First-principles data

Compound	Symmetry	Case	Method	Remark	Formation energy with the Fermi level at midgap [eV]
AgInW2O8	P2/c	Nb on W's site, in the growth that favours it most	r²SCAN with HSE06 band edges	further charges may be stable	0.54
bismuth magnesium oxide Bi2MgO4	C2/m	substitutional Li on the Mg site, in the growth that favours it most	r²SCAN with HSE06 band edges	-	0.00
BaSbO2Cl	Cmcm	substitutional K on the Ba site, in the growth that favours it most	r²SCAN with HSE06 band edges	further charges may be stable	0.00
barium zirconium oxide Ba2Zr7O16	R-3	Ba self-interstitial, in the growth that favours it most	r²SCAN with HSE06 band edges	further charges may be stable	3.66
strontium gallium oxide SrGa2O4	P2_1/c	substitutional Cl on the O site, site 4e at 0.19 0.72 0.42, in the growth that favours it most	r²SCAN with HSE06 band edges	further charges may be stable	0.32
ScNbO4	Pnc2	Cl on O's site, site 4c at 0.19 0.21 0.29, in the growth that favours it most	r²SCAN with HSE06 band edges	further charges may be stable	0.42
indium aluminum phosphide In3AlP4	P-43m	substitutional Mn on the In site, in the growth that favours it most	r²SCAN with HSE06 band edges	-	0.78
ZrP2O7	Pnnm	N on O's site, site 2c at 0 0.5 0, in the growth that favours it most	r²SCAN with HSE06 band edges	The perfect crystal gains by a distortion that a defect or a carrier set off in another calculation, so it is probably unstable at 0 K, and these numbers are for the undistorted form	1.52
lithium tantalum oxide LiTa3O8	C2/c	substitutional W on the Ta site, site 8f at 0.24 0.09 0.75, in the growth that favours it most	r²SCAN with HSE06 band edges	-	-0.95
titanium tin oxide TiSn7O16	Immm	substitutional Al on the Ti site, in the growth that favours it most	r²SCAN with HSE06 band edges	further charges may be stable	1.09
Ba3Sr3Sb2N2	P63/mmc	Ba on Sr's site, in the growth that favours it most	r²SCAN+rVV10 with HSE06 band edges	-	0.12
YScO3	P63cm	Mg on Sc's site, in the growth that favours it most	r²SCAN with HSE06 band edges	-	-0.12
orthorhombic WO3	Pbcn	substitutional Nd on the W site, in the growth that favours it most	r²SCAN with HSE06 band edges	further charges may be stable	6.07
magnesium tantalum oxide MgTa2O6	Pbcn	substitutional W on the Ta site, in the growth that favours it most	r²SCAN with HSE06 band edges	-	-0.51
delafossite CuGaO2	R-3m	Mg on Ga's site, in the growth that favours it most	r²SCAN with HSE06 band edges	further charges may be stable	-0.03
lead zirconium titanium oxide Pb4ZrTi3O12	I4mm	substitutional Al on the Ti site, site 4b at 0 0.5 0.27, in the growth that favours it most	r²SCAN with HSE06 band edges	further charges may be stable	0.20